Computed values

Task: estimate the DFT-LDA result for the (10-11) surface of Y2Pd6B (space group R-3m) (9.7 Å film) (remark: doubtful).
Answer: electronic density of states near the Fermi level (within about 0.2 eV) 0.313 states/eV per atom

Q: What does LDA+SOC give for Y2TeSe (space group P4mm)?
A: The electronic density of states near the Fermi level (within about 0.2 eV) is 0.477 states/eV per atom and the mean Fermi velocity ⟨v_F⟩ is 5.719 10⁵ m/s.

Task: estimate the HSE06 hybrid DFT result for the (100) surface of AgCu9 (space group C2/m) (12.1 Å film).
Answer: electronic density of states near the Fermi level (within about 0.2 eV) 0.250 states/eV per atom

Q: What does TM give for a Ta4Pt(100) slab (space group I4/m) (7.1 Å film)?
A: The electronic density of states near the Fermi level (within about 0.2 eV) is 0.834 states/eV per atom.

Q: What does r2SCAN+D3(BJ)-ATM give for a Cu5P2(010) slab (space group Ibam) (11.1 Å film)?
A: The electronic density of states near the Fermi level (within about 0.2 eV) is 0.303 states/eV per atom.

Q: What does r2SCAN meta-GGA give for a FePtNi2(100) slab (space group I-4m2) (3.6 Å film)?
A: The electronic density of states near the Fermi level (within about 0.2 eV) is 0.924 states/eV per atom, the spin polarisation near the Fermi level is -63.53 % and the maximum local spin moment is 3.390 μ_B.

Task: estimate the vdW-DF-cx result for a W6Ag(10-10) slab (space group R-3) (10.3 Å film).
Answer: electronic density of states near the Fermi level (within about 0.2 eV) 0.725 states/eV per atom

Task: estimate the DFT-LDA result for the (010) surface of FeCoSi (space group Pnma) (7.4 Å film).
Answer: electronic density of states near the Fermi level (within about 0.2 eV) 1.030 states/eV per atom, spin polarisation near the Fermi level -33.12 % and maximum local spin moment 2.234 μ_B

Task: estimate the OFR2 result for a CuTiGe(11-20) slab (space group P6_3mc) (8.1 Å film).
Answer: electronic density of states near the Fermi level (within about 0.2 eV) 0.716 states/eV per atom

Task: estimate the r2SCAN meta-GGA result for a Eu5Pd2(001) slab (space group C2/c) (7.6 Å film).
Answer: electronic density of states near the Fermi level (within about 0.2 eV) 1.231 states/eV per atom, spin polarisation near the Fermi level 45.29 % and maximum local spin moment 6.664 μ_B

Task: estimate the r2SCAN meta-GGA result for the (110) surface of Pd5Ag3 (space group Fmmm) (6.8 Å film) (remark: doubtful).
Answer: electronic density of states near the Fermi level (within about 0.2 eV) 0.796 states/eV per atom

Q: What does r2SCAN meta-GGA give for Nb2Ru3Al (space group P4/mmm)?
A: The electronic density of states near the Fermi level (within about 0.2 eV) is 0.764 states/eV per atom.

Q: What does HISS give for a Ni5Ge(010) slab (space group Cmmm) (5.2 Å film)?
A: The electronic density of states near the Fermi level (within about 0.2 eV) is 0.210 states/eV per atom, the spin polarisation near the Fermi level is 54.06 % and the maximum local spin moment is 0.852 μ_B.

Task: estimate the r2SCAN+rVV10 result for the (110) surface of Nb2WMo (space group P4/mmm) (6.8 Å film).
Answer: electronic density of states near the Fermi level (within about 0.2 eV) 1.008 states/eV per atom

Q: What does BEEF-vdW give for a MoMn2B4(100) slab (space group Immm) (4.5 Å film)?
A: The electronic density of states near the Fermi level (within about 0.2 eV) is 0.527 states/eV per atom, the spin polarisation near the Fermi level is 27.87 % and the maximum local spin moment is 2.660 μ_B.

Task: estimate the r2SCAN meta-GGA result for the (110) surface of Sr2Ca (space group I4/mmm) (11.6 Å film).
Answer: electronic density of states near the Fermi level (within about 0.2 eV) 1.247 states/eV per atom

Task: estimate the HISS result for the (10-11) surface of Sc4HfAl2 (space group R-3m) (8.2 Å film).
Answer: electronic density of states near the Fermi level (within about 0.2 eV) 0.799 states/eV per atom

Task: estimate the HSE06 hybrid DFT result for the (11-20) surface of Ba2Pt (space group R-3m) (13.5 Å film).
Answer: electronic density of states near the Fermi level (within about 0.2 eV) 0.502 states/eV per atom

Task: estimate the vdW-DF-cx result for MgPtAs (space group F-43m).
Answer: electronic density of states near the Fermi level (within about 0.2 eV) 0.429 states/eV per atom and mean Fermi velocity ⟨v_F⟩ 7.058 10⁵ m/s

Task: estimate the r2SCAN+rVV10 result for a 2D form of MnAsSe4 (space group C2/m) (1 layer).
Answer: electronic density of states near the Fermi level (within about 0.2 eV) 0.324 states/eV per atom, spin polarisation near the Fermi level 1.61 % and maximum local spin moment 3.209 μ_B

Task: estimate the HSE06 hybrid DFT result for a La2InGa(110) slab (space group Fm-3m) (8.1 Å film).
Answer: electronic density of states near the Fermi level (within about 0.2 eV) 0.975 states/eV per atom

Q: What does HSE06 hybrid DFT give for an Y2IrSi2(100) slab (space group P4/mbm) (6.4 Å film)?
A: The electronic density of states near the Fermi level (within about 0.2 eV) is 0.631 states/eV per atom.

Task: estimate the AM05 result for a Hf2Co3Al(10-10) slab (space group P6_3/mmc) (13.0 Å film).
Answer: electronic density of states near the Fermi level (within about 0.2 eV) 0.952 states/eV per atom

Q: What does HSE06 hybrid DFT give for a MgNi2Al(110) slab (space group Fm-3m) (10.3 Å film)?
A: The electronic density of states near the Fermi level (within about 0.2 eV) is 0.383 states/eV per atom.

Task: estimate the DFT (PBEsol) result for RuRh2Pt6 (space group C2/m).
Answer: electronic density of states near the Fermi level (within about 0.2 eV) 1.585 states/eV per atom

Task: estimate the HSE06 hybrid DFT result for an Ir2Al8Ge(010) slab (space group C2/m) (14.2 Å film).
Answer: electronic density of states near the Fermi level (within about 0.2 eV) 0.281 states/eV per atom

Q: What does LDA (VWN) give for the (111) surface of Cu3Zn (space group Pm-3m) (6.3 Å film) (remark: doubtful: the k-mesh, or the interpolation on it, may be too coarse)?
A: The electronic density of states near the Fermi level (within about 0.2 eV) is 0.385 states/eV per atom.

Q: What does DFT (PBEsol) give for a CaSn2Bi2(10-11) slab (space group R-3m) (11.6 Å film)?
A: The electronic density of states near the Fermi level (within about 0.2 eV) is 0.448 states/eV per atom.

Task: estimate the r2SCAN meta-GGA result for a Nb3W4Mo(110) slab (space group P4mm) (11.2 Å film).
Answer: electronic density of states near the Fermi level (within about 0.2 eV) 0.703 states/eV per atom

Task: estimate the r2SCAN meta-GGA result for a TaCo6Ge6(10-11) slab (space group P6/mmm) (7.5 Å film).
Answer: electronic density of states near the Fermi level (within about 0.2 eV) 0.634 states/eV per atom

Task: estimate the r2SCAN meta-GGA result for Ge2Si7C (space group R3m).
Answer: electronic density of states near the Fermi level (within about 0.2 eV) 0.045 states/eV per atom

Task: estimate the optB88-vdW result for a (100) slab of NiAl2 (about 8 Å thick ({100} on the underlying tetragonal axes), with Si for the outermost Al) (remark: doubtful).
Answer: electronic density of states near the Fermi level (within about 0.2 eV) 0.345 states/eV per atom